Simulation summary

beta-Zr2N2S, +3% uniaxial strain along [1-100], other dimensions held by PET-MAD-S 1.6 (machine-learned potential) => E_strain 9.856 meV/atom, longitudinal stress in uniaxial tension (+) or compression (−) 7.109 GPa